Ru₃CoNiAl₅ (110) [P4mm, #99], slab thickness = 8.3 Å
functional: MACE-MPA-0 (machine-learned potential)
E_surf: 2.08 J/m2

Ca₂NH (112̄0) [R3̄m, #166], slab thickness = 14.1 Å
functional: BEEF-vdW
remark: doubtful: it includes the strain energy of another functional's geometry
E_surf: 1.18 J/m2

V2CSn MAX phase [P63/mmc], (11-20) surface, 6.2 Å film
functional: r²SCAN+D3(BJ)-ATM+SOC
remark: doubtful: it includes the strain energy of another functional's geometry
E_surf: 2.34 J/m2

Ti₂VCN₂ (001) [I4/mmm, #139], slab thickness = 12.7 Å
functional: HISS
remark: doubtful: it includes the strain energy of another functional's geometry
E_surf: 1.09 J/m2

ZnSn₄ (010) [Ccce, #68], slab thickness = 11.8 Å
functional: r2SCAN
E_surf: 0.44 J/m2

CeRu₄Sn₆ (001) [I4̄2m, #121], slab thickness = 9.7 Å
functional: r2SCAN
E_surf: 1.48 J/m2

YRuSi (100) [P4/nmm, #129], slab thickness = 10.4 Å
functional: PBEsol
E_surf: 1.89 J/m2

SrMg₂InGe (100) [I4mm, #107], slab thickness = 6.8 Å
functional: HSEsol
remark: doubtful: it includes the strain energy of another functional's geometry
E_surf: 0.93 J/m2

TiCoNi₄Al₄ (010) [Cm, #8], slab thickness = 4.1 Å
functional: EAM (force field)
E_surf: 1.23 J/m2

LaZn₂GaGe (010) [Imm2, #44], slab thickness = 8.6 Å
functional: PBEsol
E_surf: 1.03 J/m2

IrRh₂NiAl₄ (101̄0) [R3̄m, #166], slab thickness = 4.8 Å
functional: HSE06
remark: doubtful: it includes the strain energy of another functional's geometry
E_surf: 2.20 J/m2

CaZr5N6 [C2/m], (010) surface, 14.6 Å film
functional: HSE06
remark: doubtful: it includes the strain energy of another functional's geometry
E_surf: 3.22 J/m2

Sn₂HgBi₂ (001) [P1̄, #2], slab thickness = 23.0 Å
functional: PBEsol
E_surf: 0.54 J/m2

Ba₂Si₃O₈ (100) [P2₁/c, #14], slab thickness = 12.4 Å
functional: r2SCAN
E_surf: 0.69 J/m2

TiVMoCo [P4mm], (110) surface, 6.4 Å film
functional: LDA
remark: doubtful: it includes the strain energy of another functional's geometry
E_surf: 2.76 J/m2

ordered InP₀.₆Sb₀.₄ (100) [C2, #5], slab thickness = 14.5 Å
functional: HISS+SOC
remark: doubtful: it includes the strain energy of another functional's geometry
E_surf: 0.88 J/m2